MACE-MPA-0 (machine-learned potential) gives Mg2HfGeO6 [R3] a softest optical mode frequency at q = 0 (negative if unstable) of 140.1 1/cm.
PBE+D3(BJ) predicts that WSSe [P-3m1] (+0.75% uniaxial strain along [11-20]) has a softest optical mode frequency at q = 0 (negative if unstable) of 27.51 1/cm, an average high-frequency dielectric constant of 12.41 and an orientationally averaged refractive index in the long-wavelength limit of 3.523.